Compound & Symmetry & Case & Method & Ionization potential [eV] \\
\hline
monoclinic zirconium oxide(0 1 0) slab & P21/c & 5.2 Å thick & HSE06@PBE & 5.04 \\